amorphous InGaZnO4 (cooled at 3 K/ps), In atom (neighbours O at 2.08, 2.08, 2.18, 2.18 and 2.25 Å; nearest metal Zn at 2.96 Å; 3.48 Å from the defect) at an O vacancy (charge +2; the missing O was bonded to 2 In and 1 Ga; nearest metals In at 2.5 Å, In at 2.6 Å, Ga at 2.6 Å, Ga at 3.2 Å and Zn at 3.2 Å) / LAK ΔSCF on r2SCAN geometries (remark: not checked against measurements; a learned potential made the glass; without the cell's charged background, about 0.2 eV higher per unit of positive charge) / In 3d chemical shift in binding energy, referenced to the average of all In sites in the defect-free film 0.03 eV